DFT results

crystal; symmetry; system; theory; result
Sc₂AlN₃; P3̄m1, trigonal; under biaxial strain of +2.4% in the (0001) plane; PET-OMat-S (machine-learned potential); "energy relative to the unstrained cell 17.59 meV/atom; mean in-plane stress, positive in tension 10.82 GPa"
Ba₃SrTa₂O₉; P3̄m1, trigonal; under biaxial strain of -1% in the (0001) plane; DFT (PBEsol); "energy relative to the unstrained cell 1.820 meV/atom; mean in-plane stress, positive in tension -1.918 GPa"
ordered Ga₀.₅Al₀.₅N; R3m, rhombohedral; under biaxial strain of +1.2% in the (0001) plane; optB88-vdW; "energy relative to the unstrained cell 4.337 meV/atom; mean in-plane stress, positive in tension 5.204 GPa"
Pb₂CdSn₂S₅; R3̄m, rhombohedral; under biaxial strain of -0.75% in the (0001) plane; DFT (PBEsol); "energy relative to the unstrained cell 0.737 meV/atom; mean in-plane stress, positive in tension -0.660 GPa"
Mg3BN3; P4/mmm; +2.4% uniaxial strain along [110], other dimensions held; DFT (PBEsol); "energy relative to the unstrained cell 3.392 meV/atom; uniaxial stress, positive in tension 4.252 GPa"
alpha-PbO; P4/nmm, tetragonal; under biaxial strain of +3% in the (110) plane; rVV10; "energy relative to the unstrained cell 9.525 meV/atom; mean in-plane stress, positive in tension 2.300 GPa"
ordered In₀.₂₅Ga₀.₇₅P; P3m1, trigonal; -3.6% biaxial (101̄0) strain at constant perpendicular cell length; GFN1-xTB (tight binding); "energy relative to the unstrained cell 36.22 meV/atom; mean in-plane stress, positive in tension -7.555 GPa"
Mg₂Zn₂S₃Se; P3m1, trigonal; uniaxially strained by -1% along [112̄0]; PET-OMat-S (machine-learned potential); "energy relative to the unstrained cell 0.439 meV/atom; uniaxial stress, positive in tension -0.644 GPa"
Ga₂TaAsO₈; Cmmm, orthorhombic; under biaxial strain of -3.6% in the (010) plane; PET-MAD-S 1.6+D3(BJ) (machine-learned potential); "energy relative to the unstrained cell 57.74 meV/atom; mean in-plane stress, positive in tension -27.50 GPa"
ZrAuAl; P6₃/mmc, hexagonal; uniaxially strained by +3% along [112̄0]; PET-OMAD-S (machine-learned potential); "energy relative to the unstrained cell 7.465 meV/atom; uniaxial stress, positive in tension 4.407 GPa"
SnGeSeTe; P2₁/m, monoclinic; uniaxially strained by +2% along [010]; r2SCAN+rVV10; "energy relative to the unstrained cell 1.694 meV/atom; uniaxial stress, positive in tension 0.975 GPa"
Al3PAs2; I-4m2; +1.6% biaxial strain in the (110) plane; DFT (PBEsol); "energy relative to the unstrained cell 3.784 meV/atom; mean in-plane stress, positive in tension 1.718 GPa"
BaSrCu₂S₂F₂; P4mm, tetragonal; [110]–[001] shear strain: +2.4%; PBEsol+U; "energy relative to the unstrained cell 1.402 meV/atom; shear stress 1.067 GPa"
ordered AlAs₀.₄P₀.₆; R3m, rhombohedral; under biaxial strain of +1.5% in the (0001) plane; DFT-LDA; "energy relative to the unstrained cell 5.159 meV/atom; mean in-plane stress, positive in tension 2.598 GPa"
ordered Si₀.₅Ge₀.₂₅Sn₀.₂₅; R3m, rhombohedral; under biaxial strain of +0.8% in the (0001) plane; PET-MAD-S 1.6 (machine-learned potential); "energy relative to the unstrained cell 1.346 meV/atom; mean in-plane stress, positive in tension 1.107 GPa"
ZnTe; F4̄3m, cubic; +1.5% uniaxial deformation along [111], cell otherwise fixed; r2SCAN meta-GGA; "energy relative to the unstrained cell 1.875 meV/atom; uniaxial stress, positive in tension 1.382 GPa"